{"formula": "(2×1) Si(001) with H termination everywhere else", "case": "band of the Ge-H stretch of GeH bonded to Ge and Si (one mode per cell) at the reacting site after the step GeH3* → GeH* + H2(g) (at the two atoms of one dimer (Ge-GeH3 and Ge-H)), 2.4 nm² cell", "xc": "r2SCAN+rVV10", "remark": "not checked against measurements; this method's intensities are noisy on Si and Ge, and weak ones by twofold or more; the product may have lower forms", "infrared intensity I⊥ (per cell, field perpendicular to the surface plane) [km/mol]": 16}
{"formula": "an isolated pair of neutral Rb and Hf atoms", "case": "lowest electronic state found, relative to the separate atoms", "xc": "scalar-relativistic PBE0", "remark": "not checked against measurements; lacks spin-orbit coupling, which matters here", "interaction energy ΔE_int at 3 Å [eV]": -0.053}
{"formula": "α-quartz GeO2", "case": "Al-on-Ge substitution, in its lowest form at each charge", "xc": "DD-r2SCAN", "remark": "the supercell may bias an open shell's anisotropy; not checked against measurements", "formation energy sensitivity to equibiaxial tensile strain in the (001) plane for the defect with charge 0, ∂E_form/∂ε [meV/%]": -20, "rate of change of the formation energy with uniaxial-stress tensile strain along [100], q = 0, lowest value over orientations [meV/%]": -16, "maximum ∂E_form/∂ε over orientations, uniaxial tension along [100] with lateral relaxation, charge state 0 [meV/%]": 5}
{"formula": "the gas-phase reaction GeCl3(NHMe) → GeHCl3 + HN=CH2", "xc": "CCSD(T)//PBE0-D3(BJ)", "remark": "not checked against measurements", "single-step enthalpy barrier at 298 K [kJ mol⁻¹]": 324.7}